DFT results

| compound | case | theory | remark | Zn 1s BE shift (initial state only) vs. mean Zn BE of the defect-free film [eV] | initial-state Zn 1s core-level binding energy shift relative to the same atom in the defect-free structure [eV] |
|---|---|---|---|---|---|
| amorphous In-Zn-O with In:Zn = 1:5 | Zn atom (bonded to 4 O; to 3 O without the defect; 3.90 Å from the defect) at an O vacancy holding one H (charge +1; as H on metal; the missing O was bonded to 1 In and 3 Zn; nearest metals In at 2.0 Å, Zn at 2.1 Å, Zn at 2.3 Å, Zn at 3.1 Å and Zn at 3.2 Å) | DFT (r2SCAN) | not checked against measurements; a learned potential made the glass; without the cell's charged background, about 0.2 eV higher per unit of positive charge; with the core hole its sign may differ | 0.06 | -0.72 |